Computed values

* Ba₆Ni₃O₁₀ [Immm, No. 71]: r2SCAN meta-GGA (remark: the magnetic order is undecided) site magnetic moment (max.) 1.14 μ_B, magnetization 0.09 T, magnitude of the spin polarization at the Fermi level 81 %, FM stabilisation energy against the most favourable competing order 1 meV per magnetic atom
* V2SnC MAX phase [P63/mmc]: r2SCAN meta-GGA G 82 GPa, E-modulus 204 GPa
* Li₂YbGeS₄ [I4̄2m, No. 121]: HSE06 hybrid DFT calculated band gap 2.01 eV
* AcSbS₃ [P2₁2₁2₁, No. 19]: r²SCAN+rVV10 crystal density 5.57 g/cc, energy relative to the most stable decomposition products 11 meV atom⁻¹, atomisation energy per atom 4.60 eV atom⁻¹